Formula & Symmetry & System & Method & Remark & Result & experimental value \\
\hline
zinc-blende SiC & - & Sr dopant on a C site & G₀W₀@r2SCAN + r2SCAN relaxation energies & not converged with the cell's size; an unsure finite-size correction; not checked against measurements & transition level above valence band (+3/+2) 1.03 eV & - \\
Fe adatom defect in free-standing monolayer MoS$_{2}$ (2H phase) & - & - & r2SCAN+rVV10 & such values missed their lab check & transition level above valence band (0/-1) 2.11 eV; transition level below conduction band (0/-1) -0.34 eV; transition level relative to the vacuum level (0/-1) -4.05 eV & - \\
Si-I & - & Co at an interstitial site, net spin moment: 2 μB for charge +1, 1 μB for charge 0 & r2SCAN & the spin is unsure; this method missed its lab check & transition level above valence band (+1/0) 0.55 eV; transition level below conduction band (+1/0) 0.22 eV & Si (Fd-3m): defect level above the valence band 0.31 eV (for Co, donor, assigned to interstitial Co, site assignment unconfirmed) \\
yttrium aluminum nitride (YAl$_{3}$N$_{4}$) & Cm & Zn dopant on an Al site, chemically ordered alloy, 2a site, 4 N neighbors, mean bond length 1.96 Å & DD-RSH-CAM & this method missed its lab check & transition level above valence band (0/-1) 1.17 eV; transition level below conduction band (0/-1) 3.10 eV & - \\
wurtzite AlN & P6$_{3}$mc & defect pair of a N self-interstitial and a N self-interstitial, global-minimum configuration found for each charge state & DD-r2SCAN & not checked against measurements & transition level above valence band (+1/0) 3.18 eV; pressure coefficient of the transition level's height above the valence band (+1/0) -3 meV/GPa; pressure coefficient of the transition level's depth below the conduction band (+1/0) 46 meV/GPa & - \\
In_Sn defect in a free-standing 1T-SnS$_{2}$ monolayer & - & - & rev-vdW-DF2 & one charge is never the lowest in HSE06 (negative U); such values missed their lab check & transition level above valence band (+1/0) 0.39 eV; transition level below conduction band (+1/0) 1.10 eV; transition level relative to the vacuum level (+1/0) -6.56 eV; transition level above valence band (0/-1) 0.49 eV; transition level below conduction band (0/-1) 0.99 eV; transition level relative to the vacuum level (0/-1) -6.46 eV & - \\
m-HfO$_{2}$ & - & B dopant on an O site, Wyckoff position 4e, coordinated by 3 Hf and 1 O at an average distance of 2.19 Å & DD-RSH-CAM & an unsure finite-size correction & transition level above valence band (+5/+3) 3.85 eV; transition level below conduction band (+5/+3) 2.94 eV & - \\
an extra V atom in amorphous SiO2 & - & mean over cells' lowest sites & HSE06 on r2SCAN geometries & not checked against measurements; a learned potential made the glass & transition level above valence band (+3/+2) 0.66 eV; transition level above valence band (+2/+1) 4.02 eV; transition level above valence band (+1/0) 4.73 eV & - \\
cubic SrTiO$_{3}$ & - & As dopant on a Sr site & DD-RSH-CAM + a hydrogenic model with r2SCAN's band mass & - & transition level above valence band (+1/0) 4.27 eV; transition level below conduction band (+1/0) 0.00 eV & - \\
β-Si3N4 & P63/m & interstitial Mg & DD-RSH-CAM & a lower state may be missing; this method missed its lab check & transition level above valence band (+2/+1) 4.86 eV; transition level below conduction band (+2/+1) 2.02 eV; transition level above valence band (+1/0) 5.30 eV; transition level below conduction band (+1/0) 1.59 eV & - \\
sphalerite ZnTe & - & Cl at an interstitial site & DD-RSH-CAM & a lower state may be missing; spin-orbit coupling matters here, and is left out; this method missed its lab check & transition level above valence band (+1/-1) 1.01 eV; transition level below conduction band (+1/-1) 1.80 eV & - \\
Hf substitutional at the W site of freestanding single-layer 2H-WS$_{2}$ & - & - & r2SCAN+rVV10+SOC & depends on the cell's size; such values missed their lab check & transition level above valence band (+1/0) -0.26 eV; transition level below conduction band (+1/0) 1.98 eV; transition level relative to the vacuum level (+1/0) -5.99 eV & - \\
tetragonal BaTiO$_{3}$ & P4mm & La dopant on a Ti site & HSE06 & the perfect host is probably unstable at 0 K; less sure for a partly filled d or f shell; the host's gap is unsure; not checked against measurements & transition level above valence band (0/-1) 0.35 eV; transition level below conduction band (0/-1) 3.02 eV & - \\
bixbyite In2O3 & Ia-3 & interstitial Cu & DD-RSH-CAM + a hydrogenic model with r2SCAN's band mass & a lower state may be missing; less sure for a partly filled d or f shell; the host's gap may be too wide; this method missed its lab check & transition level above valence band (+1/0) 3.65 eV; transition level below conduction band (+1/0) 0.03 eV & - \\
Ti substitutional at the Mo site of freestanding single-layer 2H-MoSe$_{2}$ & - & - & r2SCAN+rVV10+SOC & such values missed their lab check & transition level above valence band (+1/0) -0.24 eV; transition level below conduction band (+1/0) 1.70 eV; transition level relative to the vacuum level (+1/0) -5.72 eV; transition level above valence band (0/-1) 0.55 eV; transition level below conduction band (0/-1) 0.91 eV; transition level relative to the vacuum level (0/-1) -4.93 eV & - \\
rutile MgF$_{2}$ & P4$_{2}$/mnm & Hf dopant on a Mg site & G₀W₀@r2SCAN + r2SCAN relaxation energies & spin-orbit coupling matters here, and is left out; less sure for a partly filled d or f shell; an unsure finite-size correction; the host's gap may be too narrow; not converged with the cell's size; not checked against measurements & transition level above valence band (+2/+1) 7.87 eV & - \\
alpha-quartz SiO$_{2}$ & P3$_{2}$21 & Pb dopant on a Si site, net spin moment: 1 μB for charge -1, 0 μB for charge -2 & r2SCAN & this method missed its lab check & transition level above valence band (-1/-2) 4.16 eV; transition level below conduction band (-1/-2) 2.45 eV & - \\
La atom inserted into amorphous SiBCN containing 8% H & - & averaged over the lowest-energy site in each cell & DD-PBE0 on r2SCAN geometries & not checked against measurements; the glass is a bond-switching model; the guest binds to a flaw of the glass in some cells; this method may prefer other sites; a charge between them is left out, as it didn't stay on the guest & transition level above valence band (+3/+1) 1.52 eV & - \\
tungsten oxide (WO$_{3}$) & P2$_{1}$/c & Li at an interstitial site & DD-RSH-CAM & a lower state may be missing; a less sure level; this method missed its lab check & transition level above valence band (+1/0) 3.42 eV; transition level below conduction band (+1/0) 0.45 eV & - \\
PbZrO3 & Pbam & Au on Zr's site & HSE06 & spin-orbit coupling matters here, and is left out; less sure for a partly filled d or f shell; the host's gap is unsure & transition level above valence band (+1/-1) 1.02 eV; transition level below conduction band (+1/-1) 2.87 eV; transition level above valence band (-1/-3) 1.22 eV; transition level below conduction band (-1/-3) 2.66 eV & - \\
Re on Hf's site in free-standing monolayer 1T-HfS2 & - & - & rev-vdW-DF2 & such values missed their lab check & transition level above valence band (+2/+1) -0.40 eV; transition level below conduction band (+2/+1) 1.62 eV; transition level relative to the vacuum level (+2/+1) -6.92 eV; transition level above valence band (+1/0) -0.06 eV; transition level below conduction band (+1/0) 1.28 eV; transition level relative to the vacuum level (+1/0) -6.58 eV & - \\
inverse spinel Zn$_{2}$SnO$_{4}$ & P4$_{1}$22 & Gd dopant on a Zn site, Wyckoff position 4c, coordinated by 4 O at an average distance of 1.99 Å & r2SCAN with HSE06 band edges + a hydrogenic model with r2SCAN's band mass & the host's gap may be too narrow; this method missed its lab check; 4f levels left out & transition level above valence band (+1/0) 3.24 eV; transition level below conduction band (+1/0) 0.03 eV & - \\
monoclinic Ga$_{2}$O$_{3}$ & - & Cu at an interstitial site & r2SCAN with HSE06 band edges & a lower state may be missing; less sure for a partly filled d or f shell; an unsure finite-size correction; the carriers may be the host's own; a charge may not be stable; the host's gap may be too narrow & transition level above valence band (+3/+2) 0.60 eV; transition level below conduction band (+3/+2) 3.59 eV & - \\
zinc-blende InAs & - & Pt at an interstitial site & r2SCAN+rVV10 with HSE06 band edges & a lower state may be missing; spin-orbit coupling matters here, and is left out; less sure for a partly filled d or f shell; this method missed its lab check & transition level above valence band (+1/0) 0.30 eV; transition level below conduction band (+1/0) 0.12 eV & - \\
ceria (CeO$_{2}$) & - & Al dopant on a Ce site & G₀W₀@r2SCAN + r2SCAN relaxation energies & r2SCAN misplaces the host's 4f levels; the host's gap may be too narrow; the carriers probably lie mostly on the host's atoms; not converged with the cell's size; not checked against measurements & transition level above valence band (+2/+1) 0.80 eV & - \\
B-Nb$_{2}$O$_{5}$ & - & W dopant on a Nb site & HSE06 & spin-orbit coupling matters here, and is left out; less sure for a partly filled d or f shell; a lower state may be missing; a charge may not be stable; the host's gap is unsure & transition level above valence band (0/-1) 4.08 eV; transition level below conduction band (0/-1) 0.10 eV & - \\
cubic Y$_{2}$O$_{3}$ & - & Ru at an interstitial site & G₀W₀@r2SCAN + r2SCAN relaxation energies & a lower state may be missing; less sure for a partly filled d or f shell; the host's gap may be too narrow; not converged with the cell's size; not checked against measurements & transition level above valence band (+2/+1) 3.84 eV & - \\
rock-salt MgO & - & Re dopant on a Mg site & r2SCAN with HSE06 band edges & spin-orbit coupling matters here, and is left out; less sure for a partly filled d or f shell; an unsure finite-size correction; the carriers may be the host's own; a charge may not be stable; the host's gap may be too narrow & transition level above valence band (+4/+3) 0.40 eV; transition level below conduction band (+4/+3) 6.13 eV & - \\
B$_{4}$C & Cm & Si at an interstitial site & G₀W₀@r2SCAN + r2SCAN relaxation energies & a lower state may be missing; the guest may have taken a host atom's site; the host's gap may be too narrow; not converged with the cell's size; not checked against measurements & transition level above valence band (0/-1) 2.26 eV; transition level above valence band (-1/-2) 2.85 eV & - \\
α-GeSe & Pnma & C at an interstitial site & r2SCAN+rVV10 with HSE06 band edges & a lower state may be missing; not converged with the cell's size; a charge may not be stable & transition level above valence band (+1/0) 0.37 eV; transition level below conduction band (+1/0) 0.99 eV; transition level above valence band (0/-1) 0.47 eV; transition level below conduction band (0/-1) 0.89 eV & - \\
alpha-GeTe & R3m & Er dopant on a Ge site & HSE06 + a hydrogenic model with r2SCAN's band mass & spin-orbit coupling matters here, and is left out; this method missed its lab check; 4f levels left out & transition level above valence band (+1/0) 0.73 eV; transition level below conduction band (+1/0) 0.00 eV & - \\
zinc-blende BP & F-43m & Fe at an interstitial site & DD-RSH-CAM & a lower state may be missing; less sure for a partly filled d or f shell; this method missed its lab check & transition level above valence band (+1/0) 1.14 eV; transition level below conduction band (+1/0) 0.81 eV & - \\